Computed values

crystal & symmetry & theory & formation energy [eV/atom] \\
\hline
K3Cl2Br & Immm & SevenNet-l3i5 (machine-learned potential) & -2.0 \\